1. Mn2Fe3 in Fmmm, at 12 GPa: DFT (PBEsol) longest Mn bond length in the first coordination shell 2.387 angstrom, ΔV/V -4.402 %
2. ordered In<sub>0.125</sub>Ga<sub>0.625</sub>Al<sub>0.25</sub>Sb in #160: DFT-LDA (remark: doubtful: it includes the strain energy of another functional's geometry) formation energy -0.10 eV/atom
3. NaTlSe2S in Cm: SG4 elastic-constant Debye temperature T<sub>D</sub> 145.3 K
4. magnesium mercury zinc selenide (Mg<sub>2</sub>HgZn<sub>3</sub>Se<sub>6</sub>) in #156: DFT (PBEsol) average volume per atom 24.6 Å³/atom
5. CsRbThSrS<sub>4</sub> in #10: hybrid DFT (HSE06) lowest zone-centre optic mode frequency (negative when imaginary) 48.22 1/cm
6. Mo<sub>4</sub>ZnSiC<sub>2</sub> in #187: SOGGA11 (remark: doubtful: the average over energy may be far from the value at the Fermi level itself, and can even change the other way) electronic DOS in a window of about ±0.2 eV centered on the Fermi energy 0.477 states/eV per atom
7. InAl<sub>3</sub>N<sub>3</sub>P in #6: TM (remark: doubtful: it includes the strain energy of another functional's geometry) formation energy -0.74 eV/atom
8. intermetallic BaAu in #194: DFT (r2SCAN) c-axis electron-phonon resistivity at 300 K 15.48 micro-ohm cm
9. WOCl<sub>4</sub> in #2: DFT-LDA calculated minimum vertical band gap 1.825 eV
10. LuScCu<sub>2</sub>O<sub>2</sub>Te<sub>2</sub> in #99: DFT (PBEsol) average volume per atom 16.9 Å³/atom
11. TaVCSe<sub>2</sub> in #156, fixed TaNbCSe<sub>2</sub> cell: HSE06+D3(BJ) electronic DOS in a window of about ±0.2 eV centered on the Fermi energy 0.217 states/eV per atom
12. calcium niobium oxide (Ca<sub>3</sub>Nb<sub>2</sub>O<sub>8</sub>) in #12: HISS+SOC calculated E<sub>gap</sub> 6.47 eV